First-principles data

Compound; Symmetry; Case; Functional; Remark; Formation energy [eV]
NbMo2Pt; P4_2/mmc, tetragonal; point defect Mo_Pt^{×}, 32-atom supercell, referenced to the pure elements; GGA-PBEsol; -; 0.83
Ti7VC2N6; P1, triclinic; point defect v_Ti^{×} (site 7 of 7), 32-atom supercell, referenced to the pure elements; HSE; doubtful: it includes the strain energy of another functional's geometry; 5.24
Mg2Pb3S4Se; C2/m, monoclinic; point defect V_Mg^{×}, 30-atom supercell, referenced to the pure elements; GGA-PBEsol; -; 3.61
plutonium ditelluride (PuTe2); P4/nmm, tetragonal; point defect V_Te^{×} (5-fold site), 24-atom supercell, Te-rich conditions; PET-OMat-S (machine-learned potential); -; 2.22
Sc2MnS4; Fd-3m; neutral S vacancy, 28-atom cell, from the pure elements; MS0; "not the ground state; doubtful: it includes the strain energy of another functional's geometry"; 5.26
Hf2Ti3Rh; R-3m, rhombohedral; point defect V_Rh^{×}, 24-atom supercell, referenced to the pure elements; HSE; doubtful: it includes the strain energy of another functional's geometry; 4.39
MgScNO; P4/mmm, tetragonal; point defect V_Mg^{×}, 32-atom supercell, referenced to the pure elements; rVV10; doubtful: it includes the strain energy of another functional's geometry; 5.30
LaZrGe; I4/mmm, tetragonal; point defect V_La^{×}, 30-atom supercell, referenced to the pure elements; vdW-DF-cx; doubtful: it includes the strain energy of another functional's geometry; 3.14